Simulation summary

When marcasite-type OsP2 is calculated with DFT (PBE), the calculated minimum direct band gap is 1.05 eV.
We ran evGW0 on CdSb-type AsZn (based on the r2SCAN crystal structure) and found that its calculated minimum direct band gap is 1.38 eV.
We ran r2SCAN0 on F5Nb [No. 12] and found that its calculated minimum direct band gap is 8.41 eV.
When tetragonal MoO4Sr (based on the r2SCAN crystal structure) is calculated with an optimally tuned hybrid with spin-orbit coupling, the calculated minimum direct band gap is 6.11 eV.